Calculated properties

## Ag$_{2}$Al$_{6}$CoRu (space group #156)
GGA-PBEsol results
elastic tensor component C$_{33}$: 250.5 GPa
elastic tensor component C$_{44}$: 65.35 GPa
ν (Hill average): 0.274
longitudinal acoustic velocity (polycrystalline average): 6.198 km s⁻¹
S-wave velocity of the polycrystalline material: 3.460 km s⁻¹
Debye temperature from elastic constants: 458.1 K

## Sc3PtNi2 (space group P4/mmm)
HSE results
elastic tensor component C$_{33}$: 208.2 GPa
elastic tensor component C$_{44}$: 49.38 GPa
ν (Hill average): 0.312
longitudinal acoustic velocity (polycrystalline average): 5.061 km s⁻¹
S-wave velocity of the polycrystalline material: 2.643 km s⁻¹
Debye temperature from elastic constants: 346.5 K

## MnOs$_{4}$V$_{5}$ (space group #123)
GGA-PBEsol results
elastic tensor component C$_{33}$: 438.9 GPa
elastic tensor component C$_{44}$: 130.8 GPa
ν (Hill average): 0.321
longitudinal acoustic velocity (polycrystalline average): 5.862 km s⁻¹
S-wave velocity of the polycrystalline material: 3.012 km s⁻¹
Debye temperature from elastic constants: 427.4 K

## AsSiTe$_{2}$Ti$_{2}$ (space group #115)
BEEF-vdW results
elastic tensor component C$_{33}$: 32.84 GPa
elastic tensor component C$_{44}$: 12.12 GPa
ν (Hill average): 0.225